Computed values

Crystal & Symmetry & Case & Method & Remark & Result \\
\hline
SiO adsorbed on Si-terminated C54-TiSi2(111) & - & - & optB88-vdW//rev-vdW-DF2 & the same calculation in rev-vdW-DF2 missed its lab check on binding energies & harmonic ΔG_ads at 200 °C, 10 Pa -0.98 eV; harmonic ΔG_ads at 300 °C, 10 Pa -0.73 eV; harmonic ΔG_ads at 400 °C, 10 Pa -0.48 eV \\
amorphous InGaZnO4 with a low mass density of 4.75 g cm⁻³ & - & O atom (bonded to 1 In, 1 Ga and 1 Zn at 1.86 to 2.15 Å), defect-free, melt-quenched sample 1 & HSE06 on r²SCAN geometries & such values missed their lab check; a learned potential made the glass & C_Q(¹⁷O) -2.27 MHz \\
monoclinic HfO2 of space group P21/c doped with La (6.25% of cation sites) and Gd (6.25% of cation sites), compensated by vacancies on 3.12% of O sites & - & no applied stress, one SQS realization with cell contents Hf28La2Gd2O62 & PBEsol & not checked against measurements & average ion-clamped dielectric constant ε_∞ 4.90 \\
gas-phase reaction AlMe2(NHiPr) → AlMe2(NH2) + propene & - & - & transition-state theory on ωB97M(2)//PBE0-D3(BJ) & not checked against measurements & log10(k∞/s⁻¹) at 200 °C -21.0; log10(k∞/s⁻¹) at 300 °C -15.0; log10(k∞/s⁻¹) at 400 °C -10.8 \\
gaseous CF3CH2CHF2 & - & name: 1,1,1,3,3-pentafluoropropane & r²SCAN-D4//ωB97X-D3(BJ) & not checked against measurements; the ion is at best metastable & adiabatic EA with rearrangement of the anion -0.18 eV; anion vertical detachment energy (after anion rearrangement) 2.06 eV \\
gaseous CH3 & - & name: methyl radical & ωB97M-V//ωB97X-D3(BJ) & - & C 2p character of the orbital vacated on vertical ionization 99 %; root-mean-square radius of the orbital emptied on vertical ionisation 1.1 Å \\
Ge(100)-p(2×2) + 15.6 F/nm², adsorbed on the bare buckled-dimer surface & - & periodic surface cell, 1.28 nm² in area & r²SCAN+rVV10 & a rebuilt layer, which a real surface needn't reach; from a provisional projection & mean ICOHP of the intact Ge–Ge back bonds before modification, for surface Ge bonded to 2 F of the added atoms -4.97 eV; mean ICOHP of remaining germanium–germanium back bonds after the modification at surface Ge attached to 2 added F -5.54 eV \\
tantalum (Ta) & Im-3m, no. 229 & Rh substitutional & r2SCAN & - & relaxation volume V_rel calculated with a supercell of 216 lattice sites -5.7 Å³; shortest defect–Ta distance 2.83 Å; net atomic charge of the Rh defect atom from Bader analysis -1.48 e \\
bare, unpassivated (100) TiN & - & C atom (bonded to 2 F and C, and to Ti of the surface; one of 2 alike) of intact adsorbed hexafluorobutadiene, surface coverage 0.86 nm⁻² & r²SCAN on r²SCAN+rVV10 geometries & partly dissociated, with a bond stretched by over 18%; at best metastable, as a reacted form is lower & Bader charge on C in the ground state 0.65 e; QTAIM charge of C in the presence of the core hole, including the hole's charge -0.04 e; adsorbate Bader electron gain in the core-hole state (overstates charge transfer) 0.90 \\
PZT 50/50 (Pb2ZrTiO6) & R3m, no. 160 & Cl substituting for O, occupying the 9b position, with site-to-neighbor distances to 1 Ti and 1 Zr averaging 2.05 Å & r²SCAN with HSE06 band edges & a further charge may be stable; this method missed its lab check & single stable charge state of the dopant 1 e \\
SiH2N(C(CH3)(NCH3))(CH3)* → SiHN(C(CH3)(NCH3))(CH3)* + H* on the Ru(10-15) surface & - & - & r²SCAN+rVV10//rev-vdW-DF2 & the same calculation in rev-vdW-DF2 missed its lab check & activation energy from the adsorbed reactant 0.13 eV \\
reaction Ni(CH2CHCH2)(Cp)* → Ni(CH2CHCH2)* + (Cp)* on Al/Ni-terminated NiAl(110) precovered with 12.8 Al per nm² & - & slab area 0.94 × 10⁻¹⁴ cm² per cell & r²SCAN+rVV10//rev-vdW-DF2 & this method puts whole depositions too far uphill; the surface itself rearranges & reaction energy at infinite separation of the adsorbed species -2.29 eV \\
diamond cubic silicon & Fd-3m, no. 227 & B substitutional adjacent to an In substitutional, charge -1, C3v symmetry, local vibrational mode: the only one, 2-fold degenerate & r2SCAN & - & harmonic vibrational frequency shift on substituting ¹⁰B for the defect's ¹¹B 25.7 cm⁻¹ \\
interfacial Si in the Cu(111)/Ti-TiN(111) coincidence interface (Ti-terminated TiN) & - & A = 0.66 nm² per solute, coincidence lattice of 4:3 surface meshes, azimuthal rotation 30°, TiN strained by -2.4% and -2.4% & r2SCAN & not checked against measurements; an idealized interface, with no sites tried inside the TiN; the conductor would break within itself first & surface segregation energy, substitutional solute in bulk Cu to the Cu fracture surface, negative if bound -0.44 eV \\
free-standing HfO2 slab (parent phase: polar orthorhombic Pca21, orientation: (100), cation layers: 2) & - & polar along c, both faces bare & HSE06 on r²SCAN+rVV10 geometries & not checked against measurements; the film left that phase as it relaxed, and what it became depends on the search; the k-mesh can miss a band edge & ionisation energy I (mean of top and bottom faces) 8.48 eV; depth of the conduction band minimum below the vacuum level, averaged over both faces 2.69 eV; calculated electronic band gap (counting any surface states) 5.79 eV \\
SiO2/4H-SiC (polar faces, model 4) & - & C atom (bonded to 1 C at 1.64 Å and 3 Si at 1.90 to 1.93 Å; 2.6 Å from the defect's centre; 1.3 Å into the 4H-SiC from the interface at the Si face (0001) of 4H-SiC) at a regular C-C bond with added H (charge +1; 0.2 Å into the 4H-SiC from the interface at the Si face (0001) of 4H-SiC) in a stack & HSE06 ΔSCF & atoms' shifts narrowly missed their lab check; one small model of the interface; the passivant doesn't stay bonded at the defect & ΔE_B(C 1s) relative to the mean E_B inside the 4H-SiC without the defect 1.06 eV \\